Calculated properties

(101)-oriented B2CoCr2 surface (space group P4/mbm, No. 127), 5.2-Å-thick slab
functional: HISS
remark: doubtful: it includes the strain energy of another functional's geometry
E_surf: 2.79 J m⁻²

CuLuO2 (space group R-3m, No. 166)
functional: r2SCAN
lattice constant a: 3.427 Å
unit-cell edge length c: 17.07 Å

hexagonal WSi2 (space group P6222)
functional: r2SCAN
Hill shear modulus: 165.1 GPa
polycrystalline Young's modulus (Hill): 402.1 GPa
elastic constant C11: 464.2 GPa
elastic constant C12: 82.65 GPa
elastic constant C13: 150.4 GPa
elastic constant C33: 446.1 GPa
experiment: WSi2 (I4/mmm): shear modulus = 204 GPa, Young's modulus = 467.9 GPa

MoIrCo3Ni3 (space group P-4m2), Fe substituting for Ni (next to 4 Co, 4 Ir and 4 Ni), 1 in 12
functional: PBEsol
lattice constant a: 3.559 Å
unit-cell edge length c: 7.163 Å
average distance from the dopant site to its 12 nearest neighbors: 2.531 Å
relative change in volume per atom: 0.171 %

G-phase Al16Ni7Ti6, point defect Sn_Al (12-fold site), 1 out of 16
functional: r2SCAN
lattice constant a: 11.81 Å
average distance from the dopant site to its 12 nearest neighbors: 2.754 Å
relative change in volume per atom: 1.867 %

LaPSY (space group R3m, No. 160), point defect Te_S, 1 out of 7
functional: PBEsol
electronic DOS in a window of about ±0.4 eV centered on the Fermi energy: 0.355 states/eV per atom

Y6FeSb2 (space group P-62m)
functional: HSE06
remark: doubtful: the cells may be in different spin or electronic states, so their differences needn't come from the stated change
electronic DOS in a window of about ±0.4 eV centered on the Fermi energy: 0.687 states/eV per atom
spin polarization near the Fermi level: -17.93 %
max. atomic spin moment m_s: 3.104 μ_B

Mg3Ru (space group I4/mmm), (100) surface, 6.1 Å film
functional: HSE06
remark: doubtful: it includes the strain energy of another functional's geometry
E_surf: 1.07 J m⁻²

Hf2S3 (space group R-3, No. 148), point defect H_i⁰, 30 atoms per supercell
functional: r2SCAN
electronic DOS in a window of about ±0.4 eV centered on the Fermi energy: 0.335 states/eV per atom

Au2GaSb (space group I-42d), (110) surface, 11.2 Å film
functional: LDA
remark: doubtful: the cells may differ in a second way, such as a distortion that only some of them made, so their differences needn't come from the stated change
vacuum work function: 4.70 eV

ordered Hf0.5Zr0.5S2 (space group C2/c, No. 15), point defect V_Zr⁰, relative to the pure elements, supercell of 36 atoms
functional: rVV10
formation enthalpy: 8.04 eV

GeTaY (space group I4/mmm, No. 139), point defect Hf_Ta, 1 out of 10
functional: r2SCAN
lattice constant a: 4.028 Å
unit-cell edge length c: 15.73 Å
average distance from the dopant site to its 8 nearest neighbors: 2.887 Å
relative change in volume per atom: 0.740 %

(110)-oriented ordered Ga0.5Al0.5As0.5Sb0.5 surface (space group Pmc21, No. 26), 14.4-Å-thick slab
functional: WC
IP: 4.74 eV

Zr2ZnGa3 (space group R-3m)
functional: LDA
electronic DOS in a window of about ±0.4 eV centered on the Fermi energy: 0.470 states/eV per atom

tetra-auricupride (AuCu), point defect W_Cu, 1 out of 16
functional: HSE06
electronic DOS in a window of about ±0.4 eV centered on the Fermi energy: 0.291 states/eV per atom

Ga3S2Se (space group Cm, No. 8)
functional: rVV10
softest optical mode frequency at q = 0 (negative if unstable): 60.02 1/cm

GaAl2P2Sb (space group I-4m2), (100) surface, 10.0 Å film
functional: WC
IP: 4.87 eV

Ba4Ta2O9 (space group P63/m), Bi substituting for Ta, 1 in 4
functional: MACE-MPA-0 (machine-learned potential)
substitutional energy: 7.52 eV

Cu9Mg2Sc (space group C2/m, No. 12)
functional: r2SCAN
electronic DOS in a window of about ±0.4 eV centered on the Fermi energy: 0.458 states/eV per atom

Y3Zn (space group P4/mmm), Cd substituting for Zn, 1 in 8
functional: r²SCAN+SOC
remark: doubtful: it includes the strain energy of another functional's geometry
substitutional energy: 0.12 eV

O5Sr2Zn3 (space group Immm, No. 71)
functional: MACE-MPA-0 (machine-learned potential)
remark: without LO-TO splitting
ω_max(Γ): 534 1/cm

Sn3Si2 (space group Imma), neutral Si vacancy (site 2 of 2), 30-atom cell
functional: r2SCAN
mean outward displacement of first-shell atoms from the defect site: -0.291 Å
largest displacement of a host atom: 0.537 Å

LaPtSn2 (space group P21/m, No. 11)
functional: r2SCAN
electronic DOS in a window of about ±0.4 eV centered on the Fermi energy: 0.355 states/eV per atom

(0001)-oriented Au8PdZn6 surface (space group R-3, No. 148), 10.6-Å-thick slab
functional: LDA
remark: doubtful
electronic DOS in a window of about ±0.2 eV centered on the Fermi energy: 0.268 states/eV per atom